| Crystal | Space group | Method | Formation energy per atom [eV per atom] |
|---|---|---|---|
| hexagonal CoNb4S8 | P63/mmc, #194 | DFT-r2SCAN | -1.21 |
| monoclinic K2PbIn2O6 | C2/m, #12 | DFT-r2SCAN | -1.62 |
| InSbTe3 | R3m | r2SCAN+rVV10 | -0.26 |
| Sc3MoN4 | P2/c | DFT-r2SCAN | -1.78 |
| Sn2Te3 | Pnma | DFT-r2SCAN | -0.18 |
| CsCl-type MgPd | Pm-3m, #221 | DFT-r2SCAN | -0.73 |
| La2BiN | P4/nmm | DFT-r2SCAN | -1.49 |
| monoclinic Ta18PdGe11 | C2, #5 | DFT-r2SCAN | -0.34 |